DFT results

We ran r2SCAN+D3(BJ) on a neutral Se interstitial (Se_i) in triclinic Ga4In4SSe7 (P1, No. 1) (relative to the pure elements, supercell of 32 atoms) and found that its formation energy E_f is 0.4 eV.

We ran DFT-PBEsol on the (0001) face of rhombohedral Ga4Ir2Sc (R-3m, No. 166) (6.9 Å thick layer) and found that its γ_surf is 1.5 J/m^2.